DFT results

Crystal, Space group, Case, Method, Computed band gap [eV], experimental value
Sc2YLuO6, No. 6, -, DFT (PBE), 3.1, -
CdHgTe2, No. 160, -, hybrid DFT (HSE06), 0.4, -
low cristobalite (silica), -, -0.5% strain applied along the [001] axis, HSE06@PBE, 7.3, unstrained SiO2 (phase not stated): band gap = 9.0 eV (indirect)
cassiterite (tin dioxide), -, "uniaxial ε_[001] = +1.6%, ε_⊥ = 0", hybrid DFT (HSE06), 2.6, unstrained SnO2 (P42/mnm): band gap = 3.5 eV (approximate)
Al2PAs, No. 160, -0.5% strain applied along the [0001] axis, GW (G0W0@PBE), 2.1, -
Pd3AgCuIn, No. 156, -, SCAN, 0.0, -
CdMg2ZnTe4, No. 111, -1% strain applied along the [100] axis, DFT (PBEsol), 1.5, -
InGaP2, P3m1, -1.6% biaxial strain in the (0001) plane, GW (G0W0@PBE), 1.4, unstrained InGaP2 (phase not stated): band gap = 1.8 eV